Simulation summary

Heusler ZrCu2In was studied in PET-OMAD-S (machine-learned potential), where its bulk modulus B equals 120 GPa.
hafnium metal (Hf) (space group Fm-3m) was studied in PBE, where its bulk modulus B equals 103 GPa. In the lab, Hf (P63/mmc) shows a bulk modulus of 109 GPa (300 K).
KInS2 (space group R-3m) was studied in PBEsol, where its bulk modulus B equals 48 GPa.
Within MACE-MPA-0 (machine-learned potential), RhIrAl2 (space group P4/mmm) is found to have a bulk modulus B of 231 GPa.
Within PBEsol, Ti2NbMoN4 (space group Cmmm) is found to have a bulk modulus B of 325 GPa.
Within PET-OMAD-S (machine-learned potential), YScTa2O8 (space group P2) is found to have a bulk modulus B of 124 GPa.
Ba2CaN2 (space group I4/mmm) was studied in PET-OMat-S (machine-learned potential), where its bulk modulus B equals 39 GPa.
TiV2CN2 (space group P-6m2) was studied in PBEsol, where its bulk modulus B equals 303 GPa.
Within PBEsol, Ba3PbSe4 (space group Pm-3m) is found to have a bulk modulus B of 43 GPa.
Within PBEsol, luzonite (Cu3AsS4) is found to have a bulk modulus B of 85 GPa.
Within PBEsol, Pt3Ga (space group I4/mcm) is found to have a bulk modulus B of 247 GPa.
Within PBEsol, rock-salt NaBr (space group Fm-3m) (at 2 GPa) is found to have a bulk modulus B of 31 GPa. As measured, NaBr (rocksalt, Fm-3m) at ambient pressure has a bulk modulus of 19.9 GPa (293 K).